Computed values

| formula | symmetry | functional | remark | net spin moment [μB per atom] |
|---|---|---|---|---|
| LiVMo2S6 | #193 | DFT-r2SCAN | - | 0.00 |
| RbKCuVSe4 | #22 | r2SCAN+rVV10 | - | 0.00 |
| BaSc4Os2Sn | #99 | r2SCAN+rVV10 | - | 0.00 |
| LuOs2SiC | #63 | DFT-r2SCAN | - | 0.00 |
| PbAsO2I | #9 | HSE06+D3 | - | 0.00 |
| Ba4C26F5 | P-6 | DFT-r2SCAN | - | 0.00 |
| Sc5Co4Ni4Si2 | #88 | DFT-r2SCAN | - | 0.24 |
| Nd28C2O41 | P-3 | DFT-r2SCAN | 4f moments left out | 0.00 |
| TlMoO3 | Pm-3m | r2SCAN+rVV10 | - | 0.00 |
| CsRh3O6 | #8 | DFT-r2SCAN | the magnetic order is undecided | 0.00 |
| Ba2Sr3CaSi2O10 | Pmc21 | DFT-HSE06 | - | 0.00 |
| AgNpO4 | #166 | DFT-r2SCAN | - | 0.00 |
| Sr10O4(AsO3)3(AsO4) | #1 | DFT-HSE06 | - | 0.00 |
| Nd2Ru2Al2B | I4/mmm | DFT-r2SCAN | 4f moments left out | 0.15 |
| LuAgS2 | P3m1 | DFT-HSE06 | - | 0.00 |
| Na2LiBiO4 | #2 | r2SCAN+rVV10 | - | 0.00 |